DFT results

r2SCAN predicts that tetragonal Cu4TlSe3 in P4/mmm, #123 has a density of 7.44 g/cm³, an energy above competing phases of 18 meV/atom, a cohesive energy of 3.40 eV/atom and a states at Fermi level of 0.35 per eV per atom.
G₀W₀@r²SCAN predicts that hexagonal Pt2Si3 in P6_3/mmc, #194 has a lifetime of electrons at 2 eV by G0W0 of 12.8 fs, an inelastic mean free path of electrons at 2 eV by G0W0 of 7.1 nm, an inelastic mean free path of electrons at 5 eV by G0W0 of 1.67 nm, a lifetime of holes at 2 eV by G0W0 of 12.4 fs and an inelastic mean free path of holes at 2 eV by G0W0 of 7.7 nm.
HSE06, on the structure from r²SCAN+U gives γ-calcium orthosilicate an electronic permittivity in HSE06 of 2.72.
r2SCAN predicts that orthorhombic V2BC in Cmcm, #63 has a shear modulus of 194 GPa and a Young's modulus of 474 GPa.
r2SCAN gives monoclinic Cd2Li2O3 in C2/m, #12 a lattice thermal conductivity in its best direction at 300 K by the Boltzmann equation in r2SCAN of 6.67 W/(m K).
r²SCAN+rVV10 gives orthorhombic In2CuSc in Cmcm, #63 a density of 7.22 g/cm³, an energy above competing phases of 60 meV/atom, a cohesive energy of 3.75 eV/atom and a states at Fermi level of 0.44 per eV per atom.
r²SCAN+rVV10 gives chalcopyrite SnMgAs2 a volume of 27.4 Å³ per atom.
r²SCAN+rVV10 gives orthorhombic MoYN3 in Pna2_1, #33 an electrons' distance to the next band at their edge of 0.15 eV, a holes' least distance to the next band, among the states near their edge of 0.00 eV, a hole mass in the lightest direction of 1.87 mₑ, a hole mass in the heaviest direction of 2.66 mₑ, a distance from the holes' edge to the other spin's of 0.00 eV and a holes' distance to the next band at their edge of 0.22 eV.
r2SCAN gives rhombohedral PbSc2P in R-3m, #166 an energy of formation of -1.13 eV per atom.
Boltzmann equation in r²SCAN gives MgAl2S4 in Fd-3m (temperature: 300) a mean lattice thermal conductivity in r2SCAN at 300 K of 10.58 W/(m K), a lattice thermal conductivity in its worst direction at 300 K by the Boltzmann equation in r2SCAN of 10.58 W/(m K), a ratio of the best direction's lattice thermal conductivity to the worst's at 300 K by the Boltzmann equation in r2SCAN of 1.00, a mean width of the phonons, as a share of their frequency, at 300 K by the Boltzmann equation in r2SCAN of 1.40 % and a share of the lattice thermal conductivity that is tunnelling between modes at 300 K by the Boltzmann equation in r2SCAN of 6.01 %.
Boltzmann equation in r²SCAN gives monoclinic GaY3Te2 in C2/m, #12 (temperature: 300, grain: 20) a mean width of the phonons, as a share of their frequency, at 300 K by the Boltzmann equation in r2SCAN of 0.61 % and a share of the lattice thermal conductivity that is tunnelling between modes at 300 K by the Boltzmann equation in r2SCAN of 3.93 %.
r²SCAN+U predicts that CaV2O4 in P21/c has a calculated least direct gap of 1.24 eV. When CaV2O4 (calcium ferrite type, Pnma) is measured, the optical gap is 0.07 eV (polycrystal, onset of interband conductivity, optical conductivity).
Boltzmann equation in r²SCAN gives monoclinic ZnCd5O6 in C2/m, #12 a mean width of the phonons, as a share of their frequency, at 300 K by the Boltzmann equation in r2SCAN of 9.48 %.
r²SCAN+rVV10 predicts that trigonal Ca2BaP2 in P-3m1, #164 has a density of 3.04 g/cm³, an energy above competing phases of -37 meV/atom and a cohesive energy of 4.11 eV/atom.
r²SCAN with the gap of HSE06, with independent particles predicts that rhombohedral Ga2BaSb2O7 in R32, #155 has a highest principal long-wave refractive index of 1.85 and an energy of the single oscillator that stands for its dispersion of 8.2 eV.
r2SCAN gives La3Pd6Ga2 in Im-3m (remark: the magnetic order is undecided) a net moment of 0.00 μB per atom.